First-principles data

| compound | symmetry | system | method | result |
|---|---|---|---|---|
| Mg2Pb6Te5SSe2 | P1 | - | MACE-MPA-0 (machine-learned potential) | incompressibility 27 GPa |
| ZrMnGe$_{2}$ | P4/nmm, No. 129 | - | PBEsol+DMFT | calculated band gap 0.00 eV |
| Nb$_{6}$AsPS$_{12}$ | Pm, No. 6 | - | PET-MAD-S 1.6 (machine-learned potential) | formation energy from the elements -0.88 eV/atom |
| BaCo$_{2}$N$_{2}$(101) | I4/mcm, No. 140 | thickness t = 7.5 Å | r2SCAN | E$_{surf}$ 1.12 J/m^2 |
| ScHf$_{2}$Zn$_{3}$ | P4/mmm, No. 123 | - | PBEsol | calculated band gap 0.00 eV |
| Ti$_{4}$Nb$_{2}$Mo(001) | P-1, No. 2 | thickness t = 12.1 Å | HSE06 | electron work function 3.85 eV |
| HfTaSe | P4/nmm, No. 129 | sheet, 1 monolayer | HSE06+D3(BJ) | calculated band gap 0.00 eV |
| Ta$_{2}$W$_{3}$Mo$_{2}$ | C2/m, No. 12 | Ti$_\text{Ta}$ center, 1 out of 8 | HSE06 | D(E) averaged from about 0.4 eV below to about 0.4 eV above E$_{F}$ 0.479 states/eV per atom |